Simulation summary

PET-MAD-S 1.6 (machine-learned potential) run on Ag2AuCu5 (Cmmm, orthorhombic) finished: transverse speed of sound in a polycrystal = 1.923 km/s, elastic Debye temperature = 268.4 K